Calculated properties

Within DFT-r2SCAN, Ca4NiAg3 (Pmm2, No. 25) is found to have an electronic density of states near the Fermi level (within about 0.2 eV) of 0.468 states/eV per atom.
Within DFT-PBEsol, In2Al5Sb6As (R3m, No. 160) is found to have a heat of formation of -0.10 eV/atom.
TiMnCoSn (F-43m, No. 216) was studied in BEEF-vdW, where its compression modulus equals 174 GPa.
LiTaPtZn (F-43m) was studied in DFT-HSE06, where its Poisson's ratio ν_H in the Hill approximation equals 0.285, its polycrystalline longitudinal sound velocity equals 4.731 km/s, its polycrystalline shear wave velocity equals 2.594 km/s and its Debye temperature from elastic constants equals 353.6 K.